OH-terminated amorphous HfO2 (6.7 groups/nm²) bearing Ru(dmbd)(CO)2* formed from Ru(dmbd)(CO)3 by CO elimination, reaction Ru(dmbd)(CO)2* + H2 → Ru(dmbd)(CO)2(H2) (which leaves the surface), 1.19 nm² periodic slab, gas held at 10 Pa by transition-state theory on ωB97M-V//r2SCAN+rVV10 (remark: not checked against measurements; one patch of a glass that a learned potential made; the precursor's own reaction is doubtful) => Arrhenius activation energy of the reaction from the adsorbed state (250 °C) 0.72 eV, log10 of the rate constant of the reaction from the adsorbed state in s⁻¹ (250 °C) 5.9, log10 of the reverse rate constant in s⁻¹ (250 °C) 8.0, Arrhenius activation energy of desorption of the gaseous product (250 °C) 0.75 eV, log10 of the rate constant of desorption of the gaseous product in s⁻¹ (250 °C) 10.6, log10 of the reaction probability per collision (250 °C) -7.4
bare TiN(100) surface, reaction [C7H6O]* + Ru(tmm)(CO)3 → [C7H6O]Ru(tmm)(CO)2* + CO (Ru(tmm)(CO)3 = tricarbonyl(trimethylenemethane)ruthenium) at a full inhibitor layer of benzaldehyde (bound by benzaldehyde → benzaldehyde*; 2.2 per nm²), 1.78 nm² periodic slab, gas held at 10 Pa by transition-state theory on rev-vdW-DF2//r2SCAN+rVV10 (remark: not checked against measurements; a higher saddle may lie on the way; an unconfirmed saddle; its electronic state is in doubt; other bonds change too; with estimated vibrations) => Arrhenius activation energy of the reaction from the adsorbed state (250 °C) 1.59 eV, log10 of the rate constant of the reaction from the adsorbed state in s⁻¹ (250 °C) -2.2, log10 of the reverse rate constant in s⁻¹ (250 °C) 8.5
bare W(110), reaction [C4H9S]* + ZrCl4 → Cl* + [C4H9S]ZrCl3* at a full inhibitor layer of butanethiol (bound by BuSH → C4H9S* + ½ H2; 6.1 per nm²), less one molecule per cell,, 1.48 nm² cell, gas at 10 Pa by transition-state theory on optB88-vdW//r2SCAN+rVV10 (remark: not checked against measurements; from a constrained structure, not a true saddle; the reference layer relaxed to a lower form; the top may be a constrained point on the way into the layer; with estimated vibrations) => Arrhenius activation energy of the reaction from the adsorbed state (250 °C) 1.00 eV, log10 of the rate constant of the reaction from the adsorbed state in s⁻¹ (250 °C) 2.5, log10 of the reverse rate constant in s⁻¹ (250 °C) -2.5, log10 of the reaction probability per collision (250 °C) -8.9
bare Ru(0001) surface, reaction Ru(acac)3 → C15H20O6Ru* + H* (by C-H scission; Ru(acac)3 = tris(acetylacetonato)ruthenium) at a full inhibitor layer of aniline (bound by aniline → C6H6N* + ½ H2; 1.9 per nm²), 1.57 nm² periodic slab, gas held at 10 Pa by transition-state theory on rev-vdW-DF2//r2SCAN+rVV10 (remark: not checked against measurements; from a constrained structure, not a true saddle; the top may be a constrained point on the way into the layer; with estimated vibrations) => Arrhenius activation energy of the reaction from the adsorbed state (250 °C) 0.45 eV, log10 of the rate constant of the reaction from the adsorbed state in s⁻¹ (250 °C) 7.7, log10 of the reverse rate constant in s⁻¹ (250 °C) 5.5, log10 of the reaction probability per collision (250 °C) -4.5
methylated amorphous SiO2 (a model of SiOCH), with 2.8 Si-CH3 and 1.4 OH per nm², reaction O-H* + Cu(hfac)2 → O-Cu(hfac)* + Hhfac (Cu(hfac)2 = bis(hexafluoroacetylacetonato)copper), 2.90 nm² cell, gas at 10 Pa by transition-state theory on optB88-vdW//r2SCAN+rVV10 (remark: r2SCAN+rVV10 missed its lab check on sticking probabilities; one patch of a glass that a learned potential made; the slab may have a lower form) => Arrhenius activation energy of the reaction from the adsorbed state (250 °C) 1.26 eV, log10 of the rate constant of the reaction from the adsorbed state in s⁻¹ (250 °C) 0.6, log10 of the reaction probability per collision (250 °C) -4.8